DFT results

[r2SCAN+U] F8 Ni1 Sb2(001) surface (C2/c), F-terminated, with F beneath: local magnetic moment of the topmost Ni atoms = 1.72 μ_B
[r2SCAN] Gd3 O7 Ru1(101) surface (Cmcm), terminated by a half-occupied layer of O, with O and O beneath, from the bulk band edges: ionization potential (IP) = 6.0 eV
[HSE06] petedunnite (CaZnSi2O6), (11-1) slab, CaO-terminated, with SiO beneath, from the bulk band edges: conduction band minimum below the vacuum level = 0.9 eV
[r2SCAN] zircon-type ZrSiO4, La–vacancy complex (La(Zr)–Vac(O)): complex binding energy (La(Zr)⁻¹ + Vac(O)⁺² -> (La(Zr)–Vac(O))⁺¹, energy released on pairing) = 1.29 eV, complex binding energy (La(Zr)⁻¹ + Vac(O)⁰ -> (La(Zr)–Vac(O))⁻¹, energy released on pairing) = 0.59 eV, complex binding energy (La(Zr)⁻¹ + Vac(O)⁻¹ -> (La(Zr)–Vac(O))⁻², energy released on pairing) = 0.28 eV